DFT results

## C20H14CuO10 in P-1
r2SCAN+rVV10 results
computed energy band gap: 1.56 eV

## anglesite (PbSO4) in Pnma, No. 62
HSE06 results
computed energy band gap: 5.59 eV

## NbScSi2 in P2/c, No. 13
HSE06 results
computed energy band gap: 0.00 eV

## BaCuFeCmO5 in P4mm, No. 99
r2SCAN+U results
computed energy band gap: 0.52 eV